DFT results

[r²SCAN] CuSb (#11), external pressure of 8 GPa: largest Sb–ligand distance in the first coordination shell = 2.860 angstrom, volume strain ε_V = -7.100 %